Computed values

Formula; Space group; Case; experiment; Functional; Remark; Calculated bandgap [eV]
potassium cobalt oxide KCoO2; P4/nmm; (001) in-plane biaxial strain of +2%, no out-of-plane cell relaxation; -; r2SCAN; not the ground state; 1.01
strontium lithium hafnium selenide Sr2Li2HfSe5; C2/m; (001) in-plane biaxial strain of -0.5%; -; BEEF-vdW; doubtful: the cell may not be fully relaxed; 0.83
RaN2; C2/c; -; -; PBEsol; -; 0.00
cesium lithium zinc selenide CsLiZnSe2; I-4m2; -; -; HLE17; -; 2.78
YScAg4; C2/m; +1.5% biaxial strain in the (010) plane, other dimensions held; -; optB86b-vdW; -; 0.00
MgCd2Sn; P4/mmm; -; -; rSCAN; -; 0.00
strontium hafnium niobium oxide SrHfNb2O8; P-3m1; in the SrHfV2O8 lattice; -; TM; -; 4.29
L12 Ni3Ge; -; (111) in-plane biaxial strain of -1.5%; -; r2SCAN; -; 0.00
Li4AgCl5; R3m; -; -; r2SCAN; -; 3.20
Ag2CdGeSe4; I-4; -; -; PBEsol; doubtful: the gap is so narrow that the bands may be crossed or inverted; 0.02
Hg2SiS4; I-4; -; -; r²SCANh; -; 2.14
TaAgCu2 intermetallic; Fm-3m; -; -; PBEsol+SOC; -; 0.00
ZrZnCu; P-6m2; -; -; HSE06; -; 0.00
AlIn3PAs3; R3m; +3% [1-100] uniaxial strain; -; MVS; -; 1.56
ScPdNiIn intermetallic; F-43m; -; -; BLYP; -; 0.00
brookite (titania); -; strained +2.25% in shear between [100] and [001]; unstrained TiO2 (brookite, Pbca): band gap = 3.2 eV (direct); N12; -; 2.34
cadmium beryllium zinc sulfide CdBeZn2S4; P3m1; strained +4.5% in shear between [1-100] and [0001]; -; HISS+SOC; -; 3.41
magnesium cadmium oxide Mg3CdO4; P-6m2; -; -; HSE06; -; 3.15
tungsten aluminum selenide WAlSe4; Cmmm; -; -; PBEsol; -; 0.00
Cs2SeCl4Br2; I4/mmm; +3% biaxial strain in the (001) plane; -; GLLB-SC; -; 3.62
RuPdNi2 intermetallic; P4/mmm; -; -; r2SCAN; -; 0.00
LiScPtSn; F-43m; +2% biaxial strain in the (001) plane; -; HSEsol; -; 0.99
Nb5C2N3; P-6m2; -; -; WC; -; 0.00
Al4InSb4As; R3m; -; -; HSE06; -; 0.49